tetragonal Hf3Ti3Ni4Zn2 in I4mm, no. 107, I4mm configuration, 44% heteroatomic pairs by PET-OMat-S (machine-learned potential) -> energy relative to the I4/mmm order with 100% unlike pairs 2.704 meV/atom
Mg2TaO3 in P-3m1 by SevenNet-0 (machine-learned potential) -> formation energy -2.3 eV/atom
cubic ordered Cd0.75Zn0.25Se in P-43m, no. 215 by PBEsol+D3 -> electron effective mass 0.05 m_e
Co3CuN in Pm-3m by DFT (r2SCAN) -> formation energy 0.0 eV/atom
tetragonal Pt5NiAu4 in P4/mmm, no. 123 by BEEF-vdW -> volume 16 Å³/atom
tetragonal Ca2NiN2 in I4/mmm, no. 139, [001]–[110] shear strain: +3.6% by mBJ -> largest spin moment on one atom 1.214 μB
trigonal PdAu3Ga6 in P3m1, no. 156 by BLYP -> density of states within about 0.2 eV of the Fermi level 0.326 states/eV per atom
Mo2CrSi6 in C222 by DFT-PBEsol (remark: doubtful: the gap is so narrow that the bands may be crossed or inverted) -> computed band gap 0.1 eV
rhombohedral InAl3NSb3 in R3m, no. 160 by DFT (LDA) -> volume 25 Å³/atom
rhombohedral In3Ga4P6As in R3m, no. 160, (0001) in-plane biaxial strain of +2% by DFT (r2SCAN) -> volume 24 Å³/atom
triclinic Sn4SiCGe4 in P1, no. 1 by hybrid DFT (HSE06) -> computed smallest direct gap 0.428 eV
P2-sodium cobalt oxide in P6_3/mmc, no. 194 by AM05 -> elastic constant C33 251.5 GPa, elastic constant C44 67.06 GPa, Poisson's ratio (Hill average) 0.257, longitudinal speed of sound in a polycrystal 7.288 km/s, transverse speed of sound in a polycrystal 4.169 km/s, elastic Debye temperature 654.1 K
rhombohedral CaNiBr6 in R-3, no. 148 by DFT-PBEsol -> formation energy -1.0 eV/atom
orthorhombic Cd3Mg2Se4Te in Imm2, no. 44 by DFT-PBEsol -> bulk modulus 47 GPa
MgCd2Zn4Te7 in R3m by PET-OMat-S+D3(BJ) (machine-learned potential) -> formation energy -0.4 eV/atom
Ti2InGe in P4/mmm by MS1 -> density of states within about 0.2 eV of the Fermi level 0.452 states/eV per atom, mean Fermi velocity 4.143 10⁵ m/s
tetragonal Hf3FeRh2 in P4/mmm, no. 123 by PBEsol+SOC -> density of states within about 0.2 eV of the Fermi level 0.817 states/eV per atom, largest spin moment on one atom 1.013 μB, largest orbital moment on one atom, in size 0.033 μB
monoclinic Mg2ZnHgSe4 in Cm, no. 8, ε_[100] = +1%, uniaxial by hybrid DFT (HSE06) -> volume 26 Å³/atom
D023 Pd3In by DFT (r2SCAN) -> computed band gap 0.0 eV
tetragonal SrAgAl3Ga3 in P4mm, no. 99 by DFT (r2SCAN) (remark: doubtful) -> density of states within about 0.2 eV of the Fermi level 0.224 states/eV per atom
N-diniobium pentoxide by hybrid DFT (HSE06) -> computed smallest direct gap 3.606 eV [expt.: Nb2O5 (orthorhombic, Pbam): band gap 3.5 eV]
MnGa2S4 in P-3m1 by DFT (LDA) (remark: not the ground state) -> magnetic moment 0.7 μB/atom
Ag3Mn3VS8 in R-3m by HISS -> computed band gap 0.0 eV
trigonal Ta2W7 in P-3m1, no. 164, constrained to the V2W7 lattice by DFT (r2SCAN) -> density of states within about 0.2 eV of the Fermi level 0.313 states/eV per atom